We ran PBE on an ultrathin sheet of Cr2 Ge1 Se6 Si1 and found that its valence band maximum below the vacuum level is 5.65 eV.